Calculated properties

Within HSE06@PBE, InGaS₂ (space group R3m) is found to have a theoretical minimum direct band gap of 1.712 eV.
Within HSE, Cd4S2SeTe (space group P3m1) is found to have a theoretical minimum direct band gap of 0.792 eV.
Within GGA-PBEsol, HfAgGe (space group I4/mmm) is found to have a ΔH_f of -0.44 eV atom⁻¹.
CaNi₃Ti₄O₁₂ (space group Im3̄) was studied in PBE+U, where its lattice parameter along the a axis equals 7.481 Å.